Computed values

tetragonal SnGa₄Rh₅ (P4/mmm, No. 123) by r²SCAN => reflectance (450 nm) 47 %, reflectance (550 nm) 48 %, reflectance (633 nm) 45 %, reflectance (650 nm) 46 %
monoclinic Ga₅Pt₂La₄ (P2/m, No. 10) by r²SCAN => reflectance (450 nm) 49 %, reflectance (550 nm) 55 %, reflectance (633 nm) 61 %, reflectance (650 nm) 62 %
orthorhombic Al₁₀Co₂Sc (Cmcm, No. 63) by r²SCAN => reflectance (450 nm) 59 %, reflectance (550 nm) 61 %, reflectance (633 nm) 62 %, reflectance (650 nm) 62 %
monoclinic NbY₂La₃N₆ (C2/m, No. 12) by r²SCAN => reflectance (450 nm) 25 %, reflectance (550 nm) 24 %, reflectance (633 nm) 15 %, reflectance (650 nm) 13 %
Sr2Pd5As2 (P4/mmm) by r²SCAN => reflectance (450 nm) 45 %, reflectance (550 nm) 43 %, reflectance (633 nm) 41 %, reflectance (650 nm) 43 %
orthorhombic Cu₃Ca₂Ge₅ (Ibam, No. 72) by r²SCAN => reflectance (450 nm) 54 %, reflectance (550 nm) 53 %, reflectance (633 nm) 53 %, reflectance (650 nm) 54 %
Hf9Mo4B (P63/mmc) by r²SCAN => reflectance (450 nm) 56 %, reflectance (550 nm) 57 %, reflectance (633 nm) 56 %, reflectance (650 nm) 56 %
tetragonal PtIrHfMg (I4̄m2, No. 119) by r²SCAN => reflectance (450 nm) 41 %, reflectance (550 nm) 53 %, reflectance (633 nm) 66 %, reflectance (650 nm) 67 %
monoclinic Ti₃HfSc₂N₆ (C2/m, No. 12) by r²SCAN => reflectance (450 nm) 16 %, reflectance (550 nm) 38 %, reflectance (633 nm) 69 %, reflectance (650 nm) 72 %
Ba4Pt3Au (Pmm2) by r²SCAN => reflectance (450 nm) 43 %, reflectance (550 nm) 43 %, reflectance (633 nm) 42 %, reflectance (650 nm) 41 %
orthorhombic Au₃P (Pmmn, No. 59) by r²SCAN => reflectance (450 nm) 54 %, reflectance (550 nm) 62 %, reflectance (633 nm) 60 %, reflectance (650 nm) 60 %
orthorhombic Zn₅Ag₇Mg (Imm2, No. 44) by r²SCAN => reflectance (450 nm) 78 %, reflectance (550 nm) 77 %, reflectance (633 nm) 78 %, reflectance (650 nm) 77 %